Simulation summary

A15 Nb₃Si (#223), Pt_Si defect, 1 out of 8 | r2SCAN-L | electronic density of states near the Fermi level (within about 0.4 eV) 0.992 states/eV per atom
LaPd₄Al₂ (#139) | DFT-PBEsol | θD from the mean sound velocity 265.6 K
Sc3GeN2 (P63/mmc), neutral Sc vacancy (3-fold site), 36-atom cell | DFT-PBEsol | electronic density of states near the Fermi level (within about 0.4 eV) 0.221 states/eV per atom
Sn₅Se₅S (#12) | DFT (LDA) | electronic density of states near the Fermi level (within about 0.4 eV) 0.425 states/eV per atom
Ca₂PtPdSn₄ (#38) | optB88-vdW | electronic density of states near the Fermi level (within about 0.4 eV) 0.355 states/eV per atom
CaRuFeSi₂ (#119), V_Si× defect, supercell size: 25 atoms | r2SCAN+rVV10 | spin polarisation in the vicinity of the Fermi level -22.20 % | net spin magnetic moment per cell 8.668 μB | largest atomic spin magnetic moment 2.660 μB
In₃GaBi₄ (#215), Zn_Ga defect, 1 out of 4 | DFT-PBEsol | electronic density of states near the Fermi level (within about 0.4 eV) 0.485 states/eV per atom
Sr₂Ag₂PBi (#156), (112̄0)-oriented surface, 9.3 Å thick film | DFT-HSE06 | computed Eg 1.12 eV
SrCaCr₂O₈ (#119) | HSEsol | computed Eg 3.89 eV
LiAl₂In₃S₄Se₄ (#81) | DFT-r2SCAN | volume per atom 25.1 Å³ per atom
Hg₇SeTe₆ (#8), Hg_Te× defect (site 4 of 6), relative to the pure elements, supercell of 42 atoms | DFT (LDA) (remark: doubtful: it includes the strain energy of another functional's geometry) | E_form 1.61 eV
Cd₃ZnS₂Se₂ (#35), Sb_Se defect, 1 out of 8 | DFT-PBEsol | substitution energy 2.40 eV
Ti₃CoZn₂ (#123) | DFT-r2SCAN | enthalpy of formation -0.23 eV atom⁻¹
MgTiCuIn (P4mm), (110) surface, 4.3 Å film | DFT-r2SCAN | work function φ 3.89 eV
CrV₂MoN₄ (#156) | DFT-PBEsol | enthalpy of formation -0.97 eV atom⁻¹
Cu₂CdSiS₃Te (#8) | DFT-r2SCAN | unit cell dimension a 7.998 angstrom | lattice parameter b 7.935 angstrom | c lattice constant 6.552 angstrom